Computed values

At the r²SCAN level, tetragonal Li5PTe in P4/mmm shows an electron band mass of 0.41 m_e.

At the r²SCAN level, monoclinic Ba2Y2Ag2S2Te3Se in Cm shows an electron band mass of 0.50 m_e.

According to r²SCAN, orthorhombic Li2GeSe3 in Imm2 has an electron band mass of 0.36 m_e.

According to optB88-vdW, trigonal MgPb2SSe2 in P-3m1 has an electron band mass of 0.27 m_e.

According to r2SCAN+D3(BJ), trigonal InGeS3 in P-31m has an electron band mass of 0.20 m_e.

According to rVV10, orthorhombic LiSbS2 in Pnma has an electron band mass of 0.44 m_e.

At the LDA level, trigonal scandium copper indium oxide ScCu3In2O6 in P-3m1 shows an electron band mass of 0.49 m_e.

According to r2SCAN+D3(BJ), BiIn3Se6 in Pm (remark: doubtful) has an electron band mass of 0.23 m_e.

At the MS0 level, InGaY2N4 in R3m shows an electron band mass of 0.14 m_e.

At the r²SCAN level, Ba2CdSb2 in Cmc21 shows an electron band mass of 0.20 m_e.

At the AK13 level, rhombohedral magnesium aluminum oxide Mg3Al2O6 in R3m shows an electron band mass of 0.47 m_e.

At the WC level, TiSiC2 in R3m (remark: doubtful) shows an electron band mass of 0.80 m_e.

According to GGA-PBEsol, tetragonal francium indium oxide FrInO2 in I-42d has an electron band mass of 0.25 m_e.

According to HSE, rhombohedral cadmium aluminum oxide Cd2Al2O5 in R3m has an electron band mass of 0.31 m_e.

According to AK13, In5Ga2N7 in I-4m2 has an electron band mass of 0.08 m_e.

According to HSE, PbSnSSe in P21/m (remark: doubtful) has an electron band mass of 0.16 m_e.

According to SCAN, rhombohedral BaSbO3 in R-3 has an electron band mass of 0.29 m_e.

According to HSE, tetragonal Fr2K2OCl2 in I4/mmm has an electron band mass of 0.38 m_e.

At the r2SCAN+D3(BJ)-ATM level, rhombohedral gallium aluminum nitride Ga2Al3N5 in R3m shows an electron band mass of 0.25 m_e.

At the LDA+U level, rhombohedral CoIr3Sb4Te4 in R3 shows an electron band mass of 1.54 m_e.

At the r2SCAN+D3(BJ) level, orthorhombic rubidium sodium hydride RbNa2H3 in Immm shows an electron band mass of 0.67 m_e.

At the r²SCAN level, tetragonal scandium aluminum nitride ScAl2N3 in I-4m2 shows an electron band mass of 0.49 m_e.

According to r²SCAN, MgCd3S2Te2 in Fmm2 has an electron band mass of 0.16 m_e.

According to TASK, YGaSi2O7 in C2 has an electron band mass of 0.54 m_e.

According to LDA, cubic cesium barium mercury antimonide CsBaHgSb in F-43m has an electron band mass of 0.16 m_e.

At the HSE level, tetragonal silver copper scandium selenide AgCuSc2Se4 in I-42m shows an electron band mass of 1.52 m_e.

According to GLLB-SC, Sr4SeS3 in Pm-3m has an electron band mass of 0.45 m_e.

At the GGA-PBEsol level, monoclinic Fr2Rb4IBr5 in C2/m shows an electron band mass of 0.35 m_e.

At the HLE17 level, orthorhombic strontium zinc oxide Sr2ZnO3 in Imm2 shows an electron band mass of 0.46 m_e.

At the HSE level, rhombohedral Ga4Al2BAs7 in R3m shows an electron band mass of 0.13 m_e.

At the LDA level, rhombohedral Al6Sn5 intermetallic in R-3c (remark: doubtful: the gap is so narrow that the bands may be inverted) shows an electron band mass of 0.19 m_e.

According to mTASK, monoclinic BeNa2I3Br in Cm (remark: doubtful) has an electron band mass of 1.05 m_e.